Simulation summary

formula; symmetry; case; theory; result
LaRu2Si2; I4/mmm; neutral vacant Ru site (VRu), 25-atom supercell; DFT (PBE); DOS within ~0.4 eV of EF 0.576 states/eV per atom
Cu2Zn; I4/mmm; neutral O interstitial, 27-atom cell; DFT (LDA); DOS within ~0.4 eV of EF 0.257 states/eV per atom
ordered InP0.5Sb0.5; R3m; -; MS2; DOS within ~0.4 eV of EF 0.055 states/eV per atom
NiAl2; P-3m1; neutral vacant Ni site (VNi), 27-atom supercell; DFT (LDA); DOS within ~0.4 eV of EF 0.462 states/eV per atom
SrLaCuO4; I4mm; neutral vacant La site (VLa), 35-atom supercell; r2SCAN+D4; DOS within ~0.4 eV of EF 0.228 states/eV per atom
TiMo3C2N2; P-3m1; Se-on-C substitution (SeC), substituted fraction x = 1/8; DFT (PBE); DOS within ~0.4 eV of EF 0.355 states/eV per atom
YMo4N5; P4/mmm; -; DFT (PBE); DOS within ~0.4 eV of EF 0.608 states/eV per atom
Co2NiAgAl4; Pmmm; -; revPBE; "DOS within ~0.4 eV of EF 0.445 states/eV per atom; spin polarization ratio near the Fermi energy -0.10 %; largest local magnetic moment (spin contribution) 0.554 Bohr magnetons"